* amorphous In-Ga-Zn oxide (In:Ga:Zn = 5:1:6): DD-RSH-CAM (Thomas-Fermi range) (remark: a learned potential made the glass; this method's gaps are too wide, to judge by measurements; larger cells give narrower gaps) calculated band gap counting localised tail states as part of the bands 3.73 eV
* amorphous In-Ga-Sn oxide (In:Ga:Sn = 1:1:1): r2SCAN (remark: a learned potential made the glass; not checked against measurements; this method's gaps are too narrow, to judge by measurements on In-Ga-Zn oxides; larger cells give narrower gaps) calculated band gap counting localised tail states as part of the bands 1.46 eV
* In-Sn-O in the amorphous phase, cation composition In:Sn = 5:1: HISS (remark: a learned potential made the glass; not checked against measurements; larger cells give narrower gaps) calculated band gap counting localised tail states as part of the bands 2.85 eV
* In-Ga-Zn-O in the amorphous phase, cation composition In:Ga:Zn = 3:2:1: DD-PBE0 (remark: a learned potential made the glass; larger cells give narrower gaps) calculated band gap counting localised tail states as part of the bands 3.27 eV
* In-Zn-O in the amorphous phase, cation composition In:Zn = 5:1: DD-RSH-CAM (Thomas-Fermi range) (remark: a learned potential made the glass; this method's gaps are too wide, to judge by measurements; larger cells give narrower gaps) calculated band gap counting localised tail states as part of the bands 3.27 eV
* In-Sb-O in the amorphous phase, cation composition In:Sb = 5:1: HISS (remark: a learned potential made the glass; not checked against measurements; larger cells give narrower gaps) calculated band gap counting localised tail states as part of the bands 2.99 eV